First-principles data

According to r2SCAN-D4//PBE0-D3(BJ), the gas-phase reaction Mg(hmds)2 → Mg(hmds) + hmds (hmds: bis(trimethylsilyl)amido) (remark: not checked against measurements) has a reaction enthalpy for bond cleavage at 298 K of 387.7 kJ mol⁻¹.
According to ωB97M(2)//PBE0-D3(BJ), the gas-phase reaction GeCl4(OH2) → GeCl4 + H2O (remark: not checked against measurements; a ligand is only loosely held) has a reaction enthalpy for bond cleavage at 298 K of 5.4 kJ mol⁻¹.
At the ωB97M-V//PBE0-D3(BJ) level, the gas-phase reaction TaCl4(OSiMe3) → TaCl4 + OSiMe3 (remark: not checked against measurements) shows a reaction enthalpy for bond cleavage at 298 K of 458.5 kJ mol⁻¹, a reaction Gibbs free energy at 298 K and 1 bar of 402 kJ mol⁻¹, a reaction Gibbs free energy at 500 K and 1 bar of 362 kJ mol⁻¹ and a reaction Gibbs free energy at 700 K and 1 bar of 322 kJ mol⁻¹.
According to ωB97M-V//PBE0-D3(BJ), the gas-phase reaction Cu(hfac)(PEt3) → Cu(hfac) + PEt3 (hfac: hexafluoroacetylacetonato) (remark: this method missed its lab check) has a reaction enthalpy for bond cleavage at 298 K of 196.9 kJ mol⁻¹, a reaction Gibbs free energy at 298 K and 1 bar of 149 kJ mol⁻¹, a reaction Gibbs free energy at 500 K and 1 bar of 112 kJ mol⁻¹ and a reaction Gibbs free energy at 700 K and 1 bar of 75 kJ mol⁻¹.
According to r2SCAN-D4//PBE0-D3(BJ), the gas-phase reaction GeCl3(Me-amd) → GeCl3 + Me-amd (Me-amd: N,N'-dimethylacetamidinato) (remark: not checked against measurements) has a reaction enthalpy for bond cleavage at 298 K of 293.9 kJ mol⁻¹.
According to ωB97M(2)//PBE0-D3(BJ), the gas-phase reaction Pd(dmp)2 → Pd(dmp) + dmp (dmp: 3-dimethylaminopropyl) (remark: not checked against measurements) has a reaction enthalpy for bond cleavage at 298 K of 364.4 kJ mol⁻¹.
At the ωB97M-V//PBE0-D3(BJ) level, the gas-phase reaction GaMe2(SMe) → GaMe2 + SMe (remark: not checked against measurements) shows a reaction enthalpy for bond cleavage at 298 K of 345.8 kJ mol⁻¹, a reaction Gibbs free energy at 298 K and 1 bar of 298 kJ mol⁻¹, a reaction Gibbs free energy at 500 K and 1 bar of 263 kJ mol⁻¹ and a reaction Gibbs free energy at 700 K and 1 bar of 229 kJ mol⁻¹.
According to PBE0-D3(BJ), the gas-phase reaction MoBr5 → MoBr4 + Br has a reaction enthalpy for bond cleavage at 298 K of 122.0 kJ mol⁻¹ and a reaction entropy at 298 K and 1 bar of 121 J/(mol K).